DFT results

We ran r2SCAN+rVV10 on triclinic C32H28Cl2CuN4 in P-1, no. 2 and found that its VBM offset between the two spin channels is 0.20 eV and its CBM offset between the two spin channels is 1.66 eV.
When trigonal AgCrIrO6 in P-31c, no. 163 is calculated with DFT (r2SCAN), the largest local spin moment inside an integration sphere is 1.55 μ_B.